Simulation summary

Fe3Ni in P4/mmm by DFT (r2SCAN) → normalized volume derivative of the magnetic moment, (V/M)(dM/dV) 0.49, bulk modulus of elasticity 182 GPa
GaIF in P-1 by r2SCAN+rVV10 → conduction-band effective mass at 11° from [1−11] 0.20 m₀, effective electron mass along a direction 19° from [010] 0.85 m₀, conduction-band effective mass at 27° from [1−10] 1.5 m₀
Sr3Al2Ge4 in C2/m by DFT (r2SCAN) (remark: metallic, and in good metals electrons carry most of the heat) → bulk modulus divided by modulus of rigidity 1.77, longitudinal sound velocity 4.33 km s⁻¹, S-wave velocity VS 2.46 km s⁻¹, Debye velocity 2.73 km s⁻¹, Debye temperature θD 277 K, κph,min 0.60 W/(m·K)
CaPd2Ga5 in Immm by DFT (r2SCAN) → interband ε2 at 0.5 eV 56, interband ε2 at 0.75 eV 54, interband ε2 at 1 eV 37, interband ε2 at 1.25 eV 39, interband ε2 at 1.5 eV 35, interband ε2 at 2 eV 24
Nb4Co2N in Fd-3m by DFT (r2SCAN) → Co atomic magnetic moment μ(Co) 1.41 Bohr magnetons
Nb5VW4 in P4/mmm by DFT (r2SCAN) → occupation n_4d per Nb atom 4.3, centroid of the occupied Nb 4d PDOS (EF = 0) -2.09 eV, occupation n_3d per V atom 3.8, centroid of the occupied V 3d PDOS (EF = 0) -1.47 eV, occupation n_5d per W atom 4.9, centroid of the occupied W 5d PDOS (EF = 0) -2.02 eV
Sc3RhIr2Sn3 in P-62m by DFT (r2SCAN) → density of electronic states at εF 0.44 per eV per atom
huntite-type cerium scandium borate by r2SCAN+U → shear modulus 50.5 GPa, E-modulus 137 GPa, transverse contraction ratio 0.36, crystallographic density Dx 3.82 g/cm3, bulk modulus of elasticity 154 GPa, universal anisotropy factor AU 2.5